First-principles data

Crystal, System, Method, Remark, Initial-state O 1s core-level shift (CLS) from the mean O binding energy in the defect-free film [eV], Initial-state O 1s core-level binding energy shift relative to the same atom in the defect-free structure [eV]
underdense amorphous InGaZnO4 of density 4.75 g/cm³, "O atom (bonded to 1 In, 1 Ga and 1 Zn; 3.20 Å from the defect) at interstitial H (charge +1; as a hydroxyl; nearest metals Ga at 2.4 Å, Zn at 2.5 Å, Zn at 2.7 Å, Zn at 2.7 Å and Zn at 3.2 Å)", r2SCAN, "not checked against measurements; a learned potential made the glass; without the cell's charged background, about 0.2 eV higher per unit of positive charge; with the core hole its sign may differ", 0.53, 0.32